Computed values

crystal & symmetry & case & method & remark & Be 1s XPS chemical shift relative to the defect-free host [eV] \\
\hline
wurtzite beryllium oxide & P63mc, No. 186 & defect pair of a vacant O site and a vacant O site, charge +2, atom: Be with 3 O at 1.59 to 2.06 Å and 1 Be at 2.25 Å, 1.4 Å from the defect & PBEsol ΔSCF on r2SCAN geometries & such values missed their lab check, which had only other elements & 1.02 \\